Calculated properties

Within r2SCAN+rVV10, a C atom (in C4H8O; bonded to 2 H and 2 C; one of 2 alike) of reacted butanal (inserted into a surface Si-O bond) on amorphous SiO2 with 4.1 F per nm² (coverage 0.69 per nm²) (remark: one small patch, and a learned potential made the glass; the surface is metastable, as it has a lower form; other products may be lower) is found to have a carbon–hydrogen bond length of 1.09 Å, a minimum C–C bond length of 1.51 Å, an upper end of the C–C bond-length range of 1.52 Å and a z coordinate relative to the highest non-hydrogen atom of the slab without adsorbate of 0.2 Å.